First-principles data

| compound | space group | case | functional | remark | result |
|---|---|---|---|---|---|
| GeRhTe₃ | R-3, No. 148 | isolated sheet, 2 layers | LDA | - | electron affinity 4.68 eV |
| ZrRb₂Cl₄Br₂ | I4/m, No. 87 | - | r2SCAN | - | volume 31.5 Å³ per atom |
| Bi₄CuTe₇ | P-3m1, No. 164 | Sn atom occupying a Bi lattice site (site 2 of 2), 1 in 12 | PET-OMat-S (machine-learned potential) | doubtful: it includes the strain energy of another functional's geometry | substitution energy 0.04 eV |
| Co3PdNi | R3m | (11-20) surface, 6.4 Å film | r2SCAN | - | work function 4.49 eV |
| NiLaP | P6₃/mmc, No. 194 | Zn atom occupying a Ni lattice site, 1 in 12 | MACE-MPA-0 (machine-learned potential) | - | substitution energy 0.67 eV |
| NiTeS₂ | R-3m, No. 166 | - | HSE06 | - | density of states within about 0.2 eV of the Fermi level 0.611 states/eV per atom; mean Fermi velocity 5.924 10⁵ m/s |
| MoTa₂Si₂ | P4/mbm, No. 127 | (100) surface, 9.8 Å film | PBEsol | - | work function 4.53 eV |
| Ni₂CsF₆ | I4₁/amd, No. 141 | neutral vacant Cs site, 36-atom cell | BEEF-vdW | - | density of states within about 0.4 eV of the Fermi level 0.288 states/eV per atom; spin polarisation near the Fermi level 41.86 %; net spin moment of the cell 11 μB; largest spin moment on one atom 1.188 μB |
| ZnCu₁₄Ge | Amm2, No. 38 | neutral vacant Cu site (site 4 of 7), 48-atom cell, from the pure elements | LDA | doubtful: it includes the strain energy of another functional's geometry | defect formation energy 1.66 eV |
| CaY2ZrO6 | R3 | Ba substituting for Y (site 2 of 2), 1 in 8 | PBEsol | - | net spin moment of the cell 1 μB; largest spin moment on one atom 0.113 μB |
| CuCo₂MnN | P2/m, No. 10 | Cd atom occupying a Cu lattice site, 1 in 6 | SevenNet-0 (machine-learned potential) | - | substitution energy -0.05 eV |
| At2Br | C2 | sheet, 3 layers | LDA | - | ionization potential 6.16 eV |
| Al₂Ti₅C₂N | R-3m, No. 166 | Sn atom occupying a Ti lattice site (next to 3 C), 1 in 20 | r2SCAN | - | substitution energy 4.30 eV |
| strontium metasilicate | R-3m, No. 166 | - | r2SCANh | - | calculated band gap 6.38 eV |
| Li5CuO4 | C2/m | Cd substituting for Cu, 1 in 7 | HSE06 | - | substitution energy 0.97 eV |
| Cd4HgSeTe4 | Imm2 | (100) surface, 4.5 Å film | HSEsol | - | calculated band gap 2.51 eV |
| AlVF₅ | Immm, No. 71 | (001) surface, 3.8 Å film | PBEsol | doubtful: the cell isn't fully relaxed | net moment 0.43 μB per atom |
| aluminum orthoniobate | C2/c, No. 15 | (010) surface, 10.1 Å film | LDA | - | electron affinity 4.38 eV |
| Cu4In4Te3SeS4 | P1 | - | HSE06 | - | volume 25.1 Å³ per atom |
| Al₄Fe₃ | I4/mmm, No. 139 | - | MACE-MPA-0 (machine-learned potential) | - | volume 12.7 Å³ per atom |
| ZnBa₂Si₃ | Fmmm, No. 69 | Al atom occupying a Zn lattice site, 1 in 4 | r2SCAN | - | density of states within about 0.4 eV of the Fermi level 0.400 states/eV per atom |
| Cs3AgF4 | Immm | (100) surface, 4.0 Å film | HISS | - | ionization potential 4.97 eV |
| IrRhNi2Al4 | P4/mmm | Cu substituting for Ni, 1 in 8 | BLYP | doubtful: it includes the strain energy of another functional's geometry | substitution energy 0.80 eV |
| ordered Hf₀.₅Zr₀.₅S₀.₇₅Se₁.₂₅ | P1, No. 1 | Br atom occupying a Se lattice site (site 4 of 5), 1 in 10 | rVV10 | - | substitution energy -0.45 eV |
| GaInCdO₄ | Cm, No. 8 | neutral vacant O site (next to 1 Cd, 1 Ga and 2 In), 28-atom cell, from the pure elements | HSE06 | doubtful: it includes the strain energy of another functional's geometry | defect formation energy 3.09 eV |
| MgRb₂HF₃ | Immm, No. 71 | - | HSE06 | - | calculated band gap 5.93 eV |
| CuCoTiSe4 | Imma | - | r2SCAN | - | density of states within about 0.4 eV of the Fermi level 0.381 states/eV per atom |
| ZnCu₂GeTeSe₃ | P1, No. 1 | - | WC | doubtful: it includes the strain energy of another functional's geometry | energy of mixing from Cu2ZnGeTe4 and Cu2ZnGeSe4 in the I-4 structure 9.932 meV/atom |
| NiCo | P-6m2, No. 187 | (11-20) surface, 7.4 Å film | BEEF-vdW | - | density of states within about 0.2 eV of the Fermi level 1.442 states/eV per atom; spin polarisation near the Fermi level -82.38 %; largest spin moment on one atom 1.939 μB |
| Bi8Te3SeS2 | Pm | - | GFN1-xTB (tight binding) | doubtful: it relaxed to a cell whose proportions differ from the given one's by over 8% | volume 28.4 Å³ per atom |
| GaCu₂Y₂ | C2/c, No. 15 | (100) surface, 9.1 Å film | optPBE-vdW | doubtful: it includes the strain energy of another functional's geometry | surface energy 1.20 J/m² |
| Cr2GaC | R3m | (11-20) surface, 7.1 Å film | r2SCAN | doubtful | net moment 0.45 μB per atom |